Compound & Space group & Functional & Result \\
\hline
Pt₆InAl & P4/mmm, #123 & r²SCAN+rVV10 & volume 15.3 Å³/atom \\
Cd₂O(SO₄) & C2/c, #15 & DFT (r2SCAN) & density 5.06 g/cm³; energy above competing phases 37 meV/atom; cohesive energy 3.84 eV/atom \\